When an O atom (bonded to 1 Si at 1.58 Å and 1 Hf at 2.01 Å with an angle of 117°; 3.4 Å from the defect's centre; 0.3 Å into the amorphous SiO2 from the interface) at an O vacancy with 2 Al in place of 2 Hf beside it (charge +2; 1.2 Å into the monoclinic HfO2 from the interface) in a stack of monoclinic HfO2(001) slab supported on non-crystalline SiO2 is calculated with PBEsol ΔSCF on HSE06 geometries (remark: atoms' shifts narrowly missed their lab check; one small model of the interface; atoms move off their sites; includes this model's interface dipole), the O 1s binding energy shift with respect to the average peak position within the monoclinic HfO2 without the defect is 0.53 eV, the initial-state component of the O 1s CLS vs. the mean line in the interior of pristine m-HfO2 is -0.32 eV and the O 1s ΔBE, final-state part (ref. mean line inside defect-free m-HfO2) is 0.85 eV.